Computed values

We ran PBEsol at r2SCAN's lattice on a F atom occupying an O lattice site in c-diindium trioxide (charge +1, C1 symmetry, atom: the defect's F, with 4 In and 2 O as neighbours) and found that its single-atom (Einstein) wavenumber (stiffest axis, with all other atoms held) is 353 cm-1.
We ran r2SCAN on an In atom (bonded to 6 O; 3.64 Å from the defect) at interstitial H (charge -1; as a hydroxyl; nearest metals Ga at 2.4 Å, Ga at 2.7 Å, In at 2.7 Å, Ga at 2.8 Å and Ga at 3.1 Å) in amorphous In-Ga-Zn oxide (In:Ga:Zn = 2:1:1) (remark: not checked against measurements; a learned potential made the glass; the structure isn't a minimum in HSE06; it may ionize in a larger cell; metals trap two of the electrons, and in HSE06 such forms are almost never as stable as charge +1; without the cell's charged background, about 0.2 eV higher per unit of positive charge; with the core hole its sign may differ) and found that its initial-state In 1s binding-energy shift (relative to its element's mean in the defect-free film) is -0.71 eV and its initial-state In 1s binding-energy shift (relative to the same atom without the defect) is 0.03 eV.
We ran r2SCAN on the Σ3 (112)[1-10] symmetric tilt CSL boundary in CsCl-type RhAl with Al substituted by Si (substitutional at the most compressed Al site, one solute per 0.87 nm²) (remark: not checked against measurements) and found that its segregation energy from a substitutional site in bulk RhAl (negative if bound) is -0.23 eV.
We ran HSE06 on a C–vacancy defect pair (C_Al–V_Al) in α-aluminum(III) oxide [R-3c] (charge -1, spin 1/2, about C1 symmetry, nucleus: O with 3 Al at 1.77 to 1.86 Å, 3.14 Å from the atom with the most spin) and found that its principal ¹⁷O hyperfine value (smallest in size) is -0.23 MHz, its principal ¹⁷O hyperfine value (middle in size) is -0.27 MHz, its principal ¹⁷O hyperfine value (largest in size) is -10.4 MHz and its core-polarization part of the isotropic ¹⁷O hyperfine coupling is 2.62 MHz.